A surface Si atom (bonded to 4 Ni, and to C of the adsorbate; 0.1 Å above the adsorbate-free surface's top heavy atom) beside intact adsorbed CF on bare Pnma-NiSi(010) (shortest cell edge along b) (coverage 0.89 per nm²) was studied in r2SCAN+rVV10 (remark: the thin slab distorts; the surface is metastable, as it has a lower form; a bond of the surface opens), where its Si-Ni bond length (min) equals 2.28 angstrom, its d_max(Si–Ni) equals 2.57 angstrom and its length of the Si-C bond to the adsorbed species equals 1.87 angstrom.